DFT results

We ran r2SCAN+rVV10 and r2SCAN on InGeSe3 [P-31m] and found that its strongest Raman line is 154 cm-1, its strongest Raman line percent of area is 51, its strongest Raman line efficiency is 6200 ×10⁻⁹ per cm per sr, its total Raman efficiency is 12000 ×10⁻⁹ per cm per sr and its mean electronic permittivity is 8.20.

We ran r2SCAN on Ca3Al3TaSi2O14 [P321] and found that its strongest Raman line is 592 cm-1, its strongest Raman line percent of area is 17, its strongest Raman line efficiency is 23 ×10⁻⁹ per cm per sr, its total Raman efficiency is 130 ×10⁻⁹ per cm per sr and its mean electronic permittivity is 3.09.

We ran r2SCAN on hexagonal WC [P-6m2] and found that its strongest Raman line is 619 cm-1.

We ran r2SCAN on Ruddlesden-Popper Sr2HfO4 [I4/mmm] and found that its strongest Raman line is 77 cm-1, its strongest Raman line percent of area is 49, its strongest Raman line efficiency is 42 ×10⁻⁹ per cm per sr, its total Raman efficiency is 85 ×10⁻⁹ per cm per sr and its mean electronic permittivity is 3.80.

When Sr3ScRhO6 [R-3c] is calculated with r2SCAN, the strongest Raman line is 549 cm-1, the strongest Raman line percent of area is 21, the strongest Raman line efficiency is 81 ×10⁻⁹ per cm per sr, the total Raman efficiency is 380 ×10⁻⁹ per cm per sr and the mean electronic permittivity is 4.50.

When δ-AuSn [P63/mmc] is calculated with r2SCAN, the strongest Raman line is 105 cm-1.

When LaIn(AsO4)2 [I-4] is calculated with r2SCAN, the strongest Raman line is 813 cm-1, the strongest Raman line percent of area is 28, the strongest Raman line efficiency is 160 ×10⁻⁹ per cm per sr, the total Raman efficiency is 580 ×10⁻⁹ per cm per sr and the mean electronic permittivity is 4.02.

When α-quartz BeF2 is calculated with r2SCAN, the strongest Raman line is 180 cm-1, the strongest Raman line percent of area is 38, the strongest Raman line efficiency is 4.4 ×10⁻⁹ per cm per sr, the total Raman efficiency is 12 ×10⁻⁹ per cm per sr and the mean electronic permittivity is 1.80.

When Na2C2O4N8·3H2O [C2] is calculated with r2SCAN, the strongest Raman line is 1394 cm-1, the strongest Raman line percent of area is 23, the strongest Raman line efficiency is 780 ×10⁻⁹ per cm per sr, the total Raman efficiency is 3400 ×10⁻⁹ per cm per sr and the mean electronic permittivity is 2.86.

We ran r2SCAN on Si2ON2 [Cmc21] and found that its strongest Raman line is 185 cm-1, its strongest Raman line percent of area is 77, its strongest Raman line efficiency is 67 ×10⁻⁹ per cm per sr, its total Raman efficiency is 87 ×10⁻⁹ per cm per sr and its mean electronic permittivity is 3.19.

When CaTi2O2(PO4)2 [Fdd2] is calculated with r2SCAN, the strongest Raman line is 662 cm-1, the strongest Raman line percent of area is 27, the strongest Raman line efficiency is 1600 ×10⁻⁹ per cm per sr, the total Raman efficiency is 6100 ×10⁻⁹ per cm per sr and the mean electronic permittivity is 3.84.

When orthorhombic In2W3O12 is calculated with r2SCAN, the strongest Raman line is 1032 cm-1, the strongest Raman line percent of area is 21, the strongest Raman line efficiency is 67 ×10⁻⁹ per cm per sr, the total Raman efficiency is 320 ×10⁻⁹ per cm per sr and the mean electronic permittivity is 2.80.

We ran r2SCAN on Cu3NbTe2S2 [Cmm2] and found that its strongest Raman line is 236 cm-1, its strongest Raman line percent of area is 23, its strongest Raman line efficiency is 2800 ×10⁻⁹ per cm per sr, its total Raman efficiency is 12000 ×10⁻⁹ per cm per sr and its mean electronic permittivity is 7.67.

When ordered Cd0.5Zn0.5Se [P-4m2] is calculated with r2SCAN+rVV10 and r2SCAN, the strongest Raman line is 52 cm-1, the strongest Raman line percent of area is 77, the strongest Raman line efficiency is 500 ×10⁻⁹ per cm per sr, the total Raman efficiency is 660 ×10⁻⁹ per cm per sr and the mean electronic permittivity is 6.50.

We ran r2SCAN on orthorhombic SrZrO3 [Pnma] and found that its strongest Raman line is 410 cm-1, its strongest Raman line percent of area is 15, its strongest Raman line efficiency is 28 ×10⁻⁹ per cm per sr, its total Raman efficiency is 190 ×10⁻⁹ per cm per sr and its mean electronic permittivity is 4.25.

We ran r2SCAN+rVV10 and r2SCAN on Ba2MgSb2 [Cmc21] and found that its strongest Raman line is 65 cm-1, its strongest Raman line percent of area is 18, its strongest Raman line efficiency is 900 ×10⁻⁹ per cm per sr, its total Raman efficiency is 5000 ×10⁻⁹ per cm per sr and its mean electronic permittivity is 8.66.

When Sn3As4 [P-43m] is calculated with r2SCAN+rVV10 and r2SCAN, the strongest Raman line is 168 cm-1, the strongest Raman line percent of area is 44, the strongest Raman line efficiency is 76000 ×10⁻⁹ per cm per sr, the total Raman efficiency is 170000 ×10⁻⁹ per cm per sr and the mean electronic permittivity is 15.15.

We ran r2SCAN+rVV10 and r2SCAN on GaTeCl [Pnnm] and found that its strongest Raman line is 142 cm-1, its strongest Raman line percent of area is 38, its strongest Raman line efficiency is 1800 ×10⁻⁹ per cm per sr, its total Raman efficiency is 4700 ×10⁻⁹ per cm per sr and its mean electronic permittivity is 5.59.

When orthorhombic BeSiN2 [Pna21] is calculated with r2SCAN, the strongest Raman line is 719 cm-1, the strongest Raman line percent of area is 41, the strongest Raman line efficiency is 58 ×10⁻⁹ per cm per sr, the total Raman efficiency is 140 ×10⁻⁹ per cm per sr and the mean electronic permittivity is 4.27.

We ran r2SCAN on Cu2Ga2TeS3 [C2] and found that its strongest Raman line is 297 cm-1, its strongest Raman line percent of area is 32, its strongest Raman line efficiency is 5500 ×10⁻⁹ per cm per sr, its total Raman efficiency is 17000 ×10⁻⁹ per cm per sr and its mean electronic permittivity is 8.56.

When SrTiSi3O9 [P-6c2] is calculated with r2SCAN, the strongest Raman line is 937 cm-1, the strongest Raman line percent of area is 15, the strongest Raman line efficiency is 40 ×10⁻⁹ per cm per sr, the total Raman efficiency is 260 ×10⁻⁹ per cm per sr and the mean electronic permittivity is 3.09.

We ran r2SCAN on LaRu3B2 [P6/mmm] and found that its strongest Raman line is 508 cm-1.

When SrLa3MgAlO8 [Amm2] is calculated with r2SCAN, the strongest Raman line is 457 cm-1, the strongest Raman line percent of area is 14, the strongest Raman line efficiency is 35 ×10⁻⁹ per cm per sr, the total Raman efficiency is 250 ×10⁻⁹ per cm per sr and the mean electronic permittivity is 4.25.

As measured, CdSiAs2 (I-42d) has an electronic permittivity of 11.6 (in the basal plane). We ran r2SCAN on chalcopyrite CdSiAs2 [I-42d] and found that its strongest Raman line is 83 cm-1, its strongest Raman line percent of area is 24, its strongest Raman line efficiency is 980 ×10⁻⁹ per cm per sr, its total Raman efficiency is 4100 ×10⁻⁹ per cm per sr and its mean electronic permittivity is 11.43.